Task: estimate the r²SCAN with spin–orbit coupling result for p-type carriers in Nb$_2$Mg$_2$O$_7$ (space group P-1).
Answer: Seebeck coefficient at 600 K (doping 1e+18 per cm³) 776 μV/K, Seebeck coefficient at 600 K (doping 1e+19 per cm³) 577 μV/K, Seebeck coefficient at 600 K (doping 1e+20 per cm³) 380 μV/K and Seebeck coefficient at 600 K (doping 1e+21 per cm³) 189 μV/K

Q: What does r²SCAN with spin–orbit coupling give for electrons as charge carriers in In$_5$AgSe$_4$S$_4$ (space group P-42m) (remark: The undoped crystal's own electrons and holes change the coefficient by 10 μV/K or more up to 10¹⁸ per cm³ at 900 K, and the second set's often at heavier doping and lower temperature too. Those values hang on the gap, and on giving electrons and holes the same relaxation time. r2SCAN usually makes a gap too narrow. HSE06 gives these bands a gap of 1.21 eV)?
A: The Seebeck coefficient at 600 K (doping 1e+18 per cm³) is -357 μV/K, the Seebeck coefficient at 600 K (doping 1e+19 per cm³) is -176 μV/K and the Seebeck coefficient at 600 K (doping 1e+20 per cm³) is -58 μV/K.

Task: estimate the r²SCAN with spin–orbit coupling result for p-type carriers in BaPdS$_2$O$_8$ (space group C2/m) (remark: The undoped crystal's own electrons and holes change the coefficient by 10 μV/K or more up to 10¹⁸ per cm³ at 900 K, and the second set's often at heavier doping and lower temperature too. Those values hang on the gap, and on giving electrons and holes the same relaxation time. r2SCAN usually makes a gap too narrow. HSE06 gives these bands a gap of 3.32 eV; The holes are so heavy that they may hop rather than move in bands, which the calculation assumes).
Answer: Seebeck coefficient at 600 K (doping 1e+18 per cm³) 785 μV/K, Seebeck coefficient at 600 K (doping 1e+19 per cm³) 587 μV/K, Seebeck coefficient at 600 K (doping 1e+20 per cm³) 388 μV/K and Seebeck coefficient at 600 K (doping 1e+21 per cm³) 182 μV/K

Task: estimate the HSE06 with spin–orbit coupling result for p-type carriers in Ga$_2$ZnTe$_3$S (space group P1).
Answer: Seebeck coefficient at 600 K (doping 1e+18 per cm³) 551 μV/K, Seebeck coefficient at 600 K (doping 1e+19 per cm³) 357 μV/K, Seebeck coefficient at 600 K (doping 1e+20 per cm³) 193 μV/K and Seebeck coefficient at 600 K (doping 1e+21 per cm³) 95 μV/K

Task: estimate the r²SCAN with spin–orbit coupling result for p-type carriers in AuSrBaSb (space group F-43m) (remark: The undoped crystal's own electrons and holes change the coefficient by 10 μV/K or more up to 10¹⁹ per cm³ at 900 K, and the second set's often at heavier doping and lower temperature too. Those values hang on the gap, and on giving electrons and holes the same relaxation time. r2SCAN usually makes a gap too narrow. HSE06 gives these bands a gap of 0.85 eV).
Answer: Seebeck coefficient at 600 K (doping 1e+18 per cm³) 629 μV/K, Seebeck coefficient at 600 K (doping 1e+19 per cm³) 438 μV/K, Seebeck coefficient at 600 K (doping 1e+20 per cm³) 250 μV/K and Seebeck coefficient at 600 K (doping 1e+21 per cm³) 104 μV/K

Task: estimate the HSE06 with spin–orbit coupling result for holes in RbSb2(PO4)(SO4)2 (space group P-1).
Answer: Seebeck coefficient at 600 K (doping 1e+18 per cm³) 750 μV/K, Seebeck coefficient at 600 K (doping 1e+19 per cm³) 551 μV/K, Seebeck coefficient at 600 K (doping 1e+20 per cm³) 352 μV/K and Seebeck coefficient at 600 K (doping 1e+21 per cm³) 151 μV/K

Q: What does HSE06 with spin–orbit coupling give for holes in SrSiP2 (space group I-42d)?
A: The Seebeck coefficient at 600 K (doping 1e+18 per cm³) is 481 μV/K, the Seebeck coefficient at 600 K (doping 1e+19 per cm³) is 286 μV/K and the Seebeck coefficient at 600 K (doping 1e+20 per cm³) is 118 μV/K.

Task: estimate the HSE06 with spin–orbit coupling result for electrons as charge carriers in GaAuMg$_2$Se$_4$ (space group I-42m).
Answer: Seebeck coefficient at 600 K (doping 1e+18 per cm³) -347 μV/K, Seebeck coefficient at 600 K (doping 1e+19 per cm³) -164 μV/K and Seebeck coefficient at 600 K (doping 1e+20 per cm³) -50 μV/K

Task: estimate the r²SCAN with spin–orbit coupling result for p-type carriers in TaNaN$_2$ (space group R-3m).
Answer: Seebeck coefficient at 600 K (doping 1e+18 per cm³) 606 μV/K, Seebeck coefficient at 600 K (doping 1e+19 per cm³) 410 μV/K, Seebeck coefficient at 600 K (doping 1e+20 per cm³) 228 μV/K and Seebeck coefficient at 600 K (doping 1e+21 per cm³) 121 μV/K

Q: What does HSE06 with spin–orbit coupling give for electrons as charge carriers in WLa$_2$SrO$_7$ (space group P2$_1$/c) (remark: The electrons are so heavy that they may hop rather than move in bands, which the calculation assumes)?
A: The Seebeck coefficient at 600 K (doping 1e+18 per cm³) is -779 μV/K, the Seebeck coefficient at 600 K (doping 1e+19 per cm³) is -580 μV/K, the Seebeck coefficient at 600 K (doping 1e+20 per cm³) is -382 μV/K and the Seebeck coefficient at 600 K (doping 1e+21 per cm³) is -189 μV/K.

Q: What does HSE06 with spin–orbit coupling give for p-type carriers in IrF$_3$ (iridium trifluoride) (space group R-3c)?
A: The Seebeck coefficient at 600 K (doping 1e+18 per cm³) is 798 μV/K, the Seebeck coefficient at 600 K (doping 1e+19 per cm³) is 600 μV/K, the Seebeck coefficient at 600 K (doping 1e+20 per cm³) is 403 μV/K and the Seebeck coefficient at 600 K (doping 1e+21 per cm³) is 217 μV/K.

Task: estimate the r²SCAN with spin–orbit coupling result for electrons as charge carriers in CsAs$_3$O$_8$ (space group C2/c).
Answer: Seebeck coefficient at 600 K (doping 1e+18 per cm³) -497 μV/K, Seebeck coefficient at 600 K (doping 1e+19 per cm³) -302 μV/K and Seebeck coefficient at 600 K (doping 1e+20 per cm³) -128 μV/K

Task: estimate the r²SCAN with spin–orbit coupling result for electrons as charge carriers in Zn$_2$Cu$_2$Ca$_3$P$_4$ (space group P-3m1) (remark: The undoped crystal's own electrons and holes change the coefficient by 10 μV/K or more up to 10¹⁹ per cm³ at 300 K, up to 10²⁰ at 600 K and up to 10²⁰ at 900 K, and the second set's often at heavier doping and lower temperature too. Those values, of which some even have their sign reversed, hang on the gap, and on giving electrons and holes the same relaxation time. r2SCAN usually makes a gap too narrow. HSE06 gives these bands a gap of 0.64 eV).
Answer: Seebeck coefficient at 600 K (doping 1e+18 per cm³) 82 μV/K, Seebeck coefficient at 600 K (doping 1e+19 per cm³) -5 μV/K, Seebeck coefficient at 600 K (doping 1e+20 per cm³) -231 μV/K and Seebeck coefficient at 600 K (doping 1e+21 per cm³) -112 μV/K

Task: estimate the r²SCAN with spin–orbit coupling result for electrons as charge carriers in gittinsite (ZrCaSi$_2$O$_7$).
Answer: Seebeck coefficient at 600 K (doping 1e+18 per cm³) -763 μV/K, Seebeck coefficient at 600 K (doping 1e+19 per cm³) -565 μV/K, Seebeck coefficient at 600 K (doping 1e+20 per cm³) -367 μV/K and Seebeck coefficient at 600 K (doping 1e+21 per cm³) -177 μV/K

Q: What does HSE06 with spin–orbit coupling give for electrons as charge carriers in RhZrP (space group Pnma)?
A: The Seebeck coefficient at 600 K (doping 1e+18 per cm³) is -1 μV/K, the Seebeck coefficient at 600 K (doping 1e+19 per cm³) is -4 μV/K, the Seebeck coefficient at 600 K (doping 1e+20 per cm³) is -34 μV/K and the Seebeck coefficient at 600 K (doping 1e+21 per cm³) is -36 μV/K.

Task: estimate the HSE06 with spin–orbit coupling result for electrons as charge carriers in HfSnP$_2$O$_8$ (space group C2/m).
Answer: Seebeck coefficient at 600 K (doping 1e+18 per cm³) -774 μV/K, Seebeck coefficient at 600 K (doping 1e+19 per cm³) -576 μV/K, Seebeck coefficient at 600 K (doping 1e+20 per cm³) -377 μV/K and Seebeck coefficient at 600 K (doping 1e+21 per cm³) -176 μV/K

Q: What does r²SCAN with spin–orbit coupling give for electrons as charge carriers in ordered W$_{0.75}$Mo$_{0.25}$Te$_2$ (space group P-6m2) (remark: The undoped crystal's own electrons and holes change the coefficient by 10 μV/K or more up to 10¹⁸ per cm³ at 600 K and up to 10¹⁹ at 900 K, and the second set's often at heavier doping and lower temperature too. Those values hang on the gap, and on giving electrons and holes the same relaxation time. r2SCAN usually makes a gap too narrow)?
A: The Seebeck coefficient at 600 K (doping 1e+18 per cm³) is -643 μV/K, the Seebeck coefficient at 600 K (doping 1e+19 per cm³) is -472 μV/K, the Seebeck coefficient at 600 K (doping 1e+20 per cm³) is -280 μV/K and the Seebeck coefficient at 600 K (doping 1e+21 per cm³) is -118 μV/K.

Q: What does HSE06 with spin–orbit coupling give for p-type carriers in MoO$_2$F$_2$ (molybdenum difluoride dioxide) (space group Pmc2$_1$)?
A: The Seebeck coefficient at 600 K (doping 1e+18 per cm³) is 692 μV/K, the Seebeck coefficient at 600 K (doping 1e+19 per cm³) is 494 μV/K, the Seebeck coefficient at 600 K (doping 1e+20 per cm³) is 295 μV/K and the Seebeck coefficient at 600 K (doping 1e+21 per cm³) is 101 μV/K.

Task: estimate the HSE06 with spin–orbit coupling result for holes in CuScZrS4 (space group Imma).
Answer: Seebeck coefficient at 600 K (doping 1e+18 per cm³) 628 μV/K, Seebeck coefficient at 600 K (doping 1e+19 per cm³) 433 μV/K, Seebeck coefficient at 600 K (doping 1e+20 per cm³) 243 μV/K and Seebeck coefficient at 600 K (doping 1e+21 per cm³) 87 μV/K

Q: What does r²SCAN with spin–orbit coupling give for electrons in HfPtGe (space group Pnma) (remark: The undoped crystal's own electrons and holes change the coefficient by 10 μV/K or more up to 10²⁰ per cm³ at 300 K, up to 10²⁰ at 600 K and up to 10²¹ at 900 K, and the second set's often at heavier doping and lower temperature too. Those values hang on the overlap, and on giving electrons and holes the same relaxation time. HSE06 gives these bands no gap)?
A: The Seebeck coefficient at 600 K (doping 1e+18 per cm³) is -18 μV/K, the Seebeck coefficient at 600 K (doping 1e+19 per cm³) is -20 μV/K, the Seebeck coefficient at 600 K (doping 1e+20 per cm³) is -42 μV/K and the Seebeck coefficient at 600 K (doping 1e+21 per cm³) is -54 μV/K.

Task: estimate the HSE06 with spin–orbit coupling result for electrons in CuMg2InS4 (space group I-42m).
Answer: Seebeck coefficient at 600 K (doping 1e+18 per cm³) -401 μV/K, Seebeck coefficient at 600 K (doping 1e+19 per cm³) -211 μV/K and Seebeck coefficient at 600 K (doping 1e+20 per cm³) -71 μV/K

Q: What does HSE06 with spin–orbit coupling give for electrons as charge carriers in Al$_5$Sb$_3$Te$_3$ (space group Pmm2)?
A: The Seebeck coefficient at 600 K (doping 1e+18 per cm³) is -605 μV/K, the Seebeck coefficient at 600 K (doping 1e+19 per cm³) is -410 μV/K, the Seebeck coefficient at 600 K (doping 1e+20 per cm³) is -232 μV/K and the Seebeck coefficient at 600 K (doping 1e+21 per cm³) is -94 μV/K.

Q: What does r²SCAN with spin–orbit coupling give for electrons in FeSi4P4 (space group P1) (remark: The undoped crystal's own electrons and holes change the coefficient by 10 μV/K or more up to 10¹⁸ per cm³ at 900 K, and the second set's often at heavier doping and lower temperature too. Those values hang on the gap, and on giving electrons and holes the same relaxation time. r2SCAN usually makes a gap too narrow. HSE06 gives these bands a gap of 1.76 eV)?
A: The Seebeck coefficient at 600 K (doping 1e+18 per cm³) is -645 μV/K, the Seebeck coefficient at 600 K (doping 1e+19 per cm³) is -447 μV/K, the Seebeck coefficient at 600 K (doping 1e+20 per cm³) is -255 μV/K and the Seebeck coefficient at 600 K (doping 1e+21 per cm³) is -100 μV/K.

Q: What does r²SCAN with spin–orbit coupling give for electrons as charge carriers in PtSiSb (space group Pbca) (remark: The undoped crystal's own electrons and holes change the coefficient by 10 μV/K or more up to 10¹⁸ per cm³ at 300 K, up to 10²⁰ at 600 K and up to 10²⁰ at 900 K, and the second set's often at heavier doping and lower temperature too. Those values, of which some even have their sign reversed, hang on the gap, and on giving electrons and holes the same relaxation time. HSE06 gives these bands a gap of 0.40 eV)?
A: The Seebeck coefficient at 600 K (doping 1e+18 per cm³) is 149 μV/K, the Seebeck coefficient at 600 K (doping 1e+19 per cm³) is 6 μV/K, the Seebeck coefficient at 600 K (doping 1e+20 per cm³) is -179 μV/K and the Seebeck coefficient at 600 K (doping 1e+21 per cm³) is -92 μV/K.